Simulation summary

When the reaction H* + H* → H2(g) (recombinative desorption) at the two atoms of one dimer (Si-H and Si-H) on H-covered 3C-SiC(001) 2×1 surface (in-plane supercell area 1.52 nm²) is calculated with r2SCAN+rVV10 (remark: other bonds change too), the H-H distance at the transition state (a bond that the reaction forms) is 0.99 Å, the Si-H distance at the transition state (a bond that the reaction breaks, shorter of two) is 1.68 Å, the Si-H distance at the transition state (a bond that the reaction breaks, longer of two) is 2.24 Å and the lower bound on the transition state's imaginary frequency is 968 cm-1.